Simulation summary

| compound | system | method | result |
|---|---|---|---|
| TS for the homogeneous vapor-phase exchange of ligands that converts MoI4 and BCl3 into MoClI3 and BCl2I | triplet PES, step 1/2 | ωB97X-D3(BJ) | length of the Mo–I bond that is cleaved in the reaction 2.61 Å; Mayer bond order of the reaction's scissile Mo–I bond 1.01; length of the B–Cl bond that is cleaved in the reaction 1.84 Å; Mayer bond order of the reaction's scissile B–Cl bond 0.98; d(Mo–Cl) for the bond formed by the reaction 2.63 Å; Mayer bond order (MBO) of the Mo–Cl bond created during the reaction 0.43 |
| the transition state of the gas-phase ligand exchange MoH(O)2I + SiH4 → MoH2(O)2 + SiH3I | singlet path | ωB97X-D3(BJ) | d(Mo–I) of the breaking bond 2.72 Å; breaking-bond Mo-I MBO 0.72; d(Si–H) of the breaking bond 1.71 Å; breaking-bond Si-H MBO 0.38; r(Mo–H) for the bond being formed 1.79 Å; Mayer's bond order for the nascent molybdenum-hydrogen bond 0.52 |